Calculated properties

formula; case; theory; remark; ⟨ICOHP⟩ of Cl–Ta bonds, added Cl bound to 3 Ta [eV]; ICOBI-derived mean bond order of Cl–Ta bonds formed by added Cl having 3 Ta in the first coordination shell
clean Ta(110) surface after uptake of 6.5 Cl atoms/nm²; 0.92 nm² surface cell; r²SCAN+rVV10; from a provisional projection; -2.49; 0.34